Simulation summary

rev-vdW-DF2 run on AsH₃ adsorbed at the bare (110) facet of NiAl, molecular adsorbate, areal density 1.08 nm⁻² (remark: at best metastable, as a reacted form is lower in r2SCAN+rVV10) finished: shortest bond from adsorbate As to surface Ni = 2.34 Å